compound & system & theory & remark & mean in-plane stress (positive if tensile) [GPa] & imposed biaxial strain (positive if tensile) [%] \\
\hline
Ca-substituted perovskite SrTiO3 (4 Ca on Sr sites per 8 formula units) & one quasi-random cell, (111) film clamped to the lattice of SrRuO3, space group P1 & LDA & not checked against measurements & 3.9 & 1.09 \\